First-principles data

Experiment gives SiC (F-43m) a band gap of 2.2 eV (3C, bulk). We ran TPSS on 3C-silicon carbide and found that its computed maximum gap around the Fermi energy is 1.296 eV and its computed E_LUMO − E_HOMO is 1.296 eV.
We ran DFT (PBEsol) on FePt2Ni3 (P4/mmm) and found that its E_form is -0.06 eV/atom.
We ran DFT (r2SCAN) on a lithium bismuthate(11-20) slab (No. 167) (8.2 Å film) and found that its IP is 7.58 eV.
When a neutral hafnium-on-titanium antisite defect in a sheet of Hf₂TiS₆ (36-atom cell, from the pure elements) is calculated with revPBE (remark: doubtful: it includes the strain energy of another functional's geometry), the energy of formation is -0.81 eV.